First-principles data

r2SCAN+rVV10 gives the Y2C (10-14) (R-3m)/GaSb (110) (F-43m) interface a shortest interfacial contact distance of 2.02 Å and a potential step due to the interface dipole of -1.42 eV. r2SCAN+rVV10 predicts that the C (110) (Fd-3m)/SiO2 (10-10) (P3221) interface, lattice match 3 has a shortest interfacial contact distance of 1.41 Å. r2SCAN+rVV10 gives Pm-3m TiIr3(110) on Pm-3m Ca3SnO(110) a shortest interfacial contact distance of 2.66 Å and a potential step due to the interface dipole of 2.54 eV. r2SCAN+rVV10 predicts that Fm-3m Al(111) on P-3c1 Mg4Nb2O9(0001) has a shortest interfacial contact distance of 1.85 Å and a potential step due to the interface dipole of 1.14 eV. r2SCAN+rVV10 gives the ScAl3 (100) (Pm-3m)/ZrO2 (111) (P21/c) interface a shortest interfacial contact distance of 1.94 Å and a potential step due to the interface dipole of 0.0713 eV. r2SCAN+rVV10 predicts that the ZrAl3 (001) (I4/mmm)/Sr3Ti2O7 (001) (I4/mmm) interface has a shortest interfacial contact distance of 2.07 Å and a potential step due to the interface dipole of 2.90 eV. r2SCAN+rVV10 predicts that the BaMoO3 (110) (Pm-3m)/InP (110) (F-43m) interface has a shortest interfacial contact distance of 2.24 Å and a potential step due to the interface dipole of -0.903 eV. r2SCAN+rVV10 gives the V3Sn (100) (Pm-3n)/HfZrO4 (001) (P21) [ferroelectric hafnia (100)] interface a shortest interfacial contact distance of 1.92 Å and a potential step due to the interface dipole of -0.713 eV. r2SCAN+rVV10 gives P-6m2 WN(0001) on I-42d CuAlSe2(103) a shortest interfacial contact distance of 2.51 Å and a potential step due to the interface dipole of -0.0976 eV. r2SCAN+rVV10 predicts that the TiN (100) (Fm-3m)/BaZnOS (010) (Cmcm) interface has a shortest interfacial contact distance of 2.66 Å and a potential step due to the interface dipole of -0.304 eV. r2SCAN+rVV10 predicts that the ZrRu (100) (Pm-3m)/HfZrO4 (110) (P-1) [baddeleyite (110)] interface, lattice match 3 has a shortest interfacial contact distance of 2.18 Å and a potential step due to the interface dipole of 1.84 eV. r2SCAN+rVV10 gives the V5Si3 (100) (I4/mcm)/Ca4As2O (001) (I4/mmm) interface a shortest interfacial contact distance of 2.67 Å and a potential step due to the interface dipole of 1.58 eV. r2SCAN+rVV10 gives P-6m2 NbN(10-10) on Ia-3 In2O3(110) a shortest interfacial contact distance of 1.86 Å and a potential step due to the interface dipole of 1.38 eV. r2SCAN+rVV10 gives P63/mmc Zr(0001) on Fm-3m CaS(100) a shortest interfacial contact distance of 2.66 Å and a potential step due to the interface dipole of 1.83 eV. r2SCAN+rVV10 predicts that C2/m CuAl(11-2) on R-3m KYS2(10-14) has a shortest interfacial contact distance of 2.28 Å and a potential step due to the interface dipole of 1.36 eV. r2SCAN+rVV10 gives the ZnAl2Te4 (100) (I-4)/GaSb (100) (F-43m) interface a shortest interfacial contact distance of 2.60 Å.